Q: What does HSE06 give for Be replacing B next to Mg replacing B in c-BN (charge -1, spin 1/2, about Cs symmetry, nucleus: B with 4 N at 1.49 to 1.58 Å, 1.49 Å from the atom with the most spin, mean of 2 alike)?
A: The boron-11 quadrupole coupling constant (QCC) is -0.37 MHz, the nuclear quadrupole coupling asymmetry η is 0.50, the integrated spin magnetization in the atom's Voronoi volume is -0.007 electrons, the l = 0 projected spin population in the atom's PAW sphere is -0.004 electrons and the p contribution to the site's PAW-sphere spin magnetisation is -0.013 electrons.